DFT results

According to AM05, Mn3CoIn4 (P4/mmm) has a mean density of states in a window of roughly ±0.2 eV centred on EF of 0.693 states/eV per atom, a spin polarisation near the Fermi level of -21.00 % and a largest single-site spin moment (m_max) of 3.003 Bohr magnetons. At the MACE-MPA-0 (machine-learned potential) level, SrIrIn (Pnma, no. 62) shows a mean atomic volume of 24.5 Å^3/atom. According to TPSSh, Sn2PtS3Se3 (P3m1) (+1% uniaxial strain along [1-100]) has a calculated lowest direct band-gap energy E_dir of 1.812 eV. At the MACE-MPA-0 (machine-learned potential) level, Ca2Ru3O8 (C2/m, no. 12) shows a compression modulus of 116 GPa. At the GGA-PBEsol level, Al7N2P5 (I-4m2, no. 119) shows an electron band mass of 0.24 mₑ. At the HSE level, HfZr2Ti2O10 (R3m) (at 10 GPa) shows a calculated electronic band gap of 3.40 eV. According to PBEsol+D3(BJ), alpha-Al4SiC4 (1.5 GPa) has an electron band mass of 0.32 mₑ. Measurements on YScO3 (Pnma) find a density of 4.931 g/cm³ (perovskite, from unit-cell volume). According to r²SCAN, YScO3 (Pnma) has a unit-cell parameter a of 5.724 angstrom, a length of lattice vector b of 7.925 angstrom, a c of 5.429 angstrom, a mass density of 4.904 g cm⁻³, a mean nearest-neighbour distance of 2.121 angstrom and a shortest bond length from Sc to its first coordination sphere of 2.084 angstrom. According to rSCAN, BiSbSe3 (C2/m, no. 12) has a mean density of states in a window of roughly ±0.2 eV centred on EF of 0.059 states/eV per atom. At the HSE level, Pb4HgS4Te (I4/m, no. 87) (remark: doubtful: it includes the strain energy of another functional's geometry) shows a ΔHf of -0.39 eV atom⁻¹. In the lab, Ga0.5In0.5Sb (alloy, F-43m) shows a band gap of 0.43 eV. According to HSE, InGaSb2 (Cmmm) has a calculated electronic band gap of 0.00 eV. At the N12 level, CdHgZn2S4 (Ama2, no. 40) shows a mean atomic volume of 22.0 Å^3/atom.